Calculated properties

According to hybrid DFT (HSE06), Cs₄IrS₄ (C2/m) (remark: not the ground state) has a minimum first-shell distance around Cs of 3.463 angstrom and a maximum distance from Cs to its first-shell neighbors of 4.056 angstrom.
According to hybrid DFT (HSE06), CsLiTeBr₄Cl₂ (C2) has a minimum first-shell distance around Cs of 3.464 angstrom and a maximum distance from Cs to its first-shell neighbors of 3.712 angstrom.